Simulation summary

r²SCAN shifted to the HSE06 gap gives trigonal K₁₄Ba₂O₉ (P3̄) a long-wavelength index of refraction of 1.71, an ion-clamped dielectric constant of 2.93, an optical constant n at 589 nm of 1.77, a birefringence in the long-wavelength limit of 0.000, a birefringence at 589 nm of 0.001 and an Abbe number V_d of 16.

DFT (r2SCAN) predicts that rhombohedral Fr₂KAl₃F₁₂ (R3̄m) has a formation enthalpy of -3.6 eV/atom.

r²SCAN+rVV10 gives triclinic C₁₂H₁₇NO₃ (P1̄) a m*_DOS (electrons) of 13 m_e, a 300 K effective density of conduction-band states N_C of 1.2e+21 per cm³, an energy separation between the two lowest conduction bands of 0.11 eV, a hole DOS effective mass of 21 m_e, an effective density of states in the valence band at 300 K of 2.4e+21 per cm³ and an energy separation between the two highest valence bands of 0.33 eV.

DFT (r2SCAN) gives orthorhombic Ba₃Rh₂Ga₉ (Immm) a distance between the nearest rhodium and gallium atoms of 2.48 Å, a smallest gallium–gallium separation d_min of 2.68 Å and a distance between the nearest barium and gallium atoms of 3.33 Å.